At the r2SCAN+rVV10 level, a surface Hf atom (bonded to 5 O, and to As of the adsorbate; 0.9 Å below the adsorbate-free surface's top heavy atom) beside intact adsorbed AsH3 on bare m-HfO$_{2}$(001) surface (coverage 0.95 per nm²) (remark: the surface is metastable, as it has a lower form) shows a distance from Hf to its nearest bonded O neighbour of 1.97 angstrom, a longest Hf–O bond of 2.29 angstrom and a d(Hf–As_ads) of 2.95 angstrom.